Calculated properties

ScGa₇N₈ (#8) | GW (G0W0@r2SCAN) | quasiparticle weight at valence top: 0.78 | quasiparticle weight at conduction bottom: 0.82 | theoretical band gap with spin-orbit coupling: 3.57 eV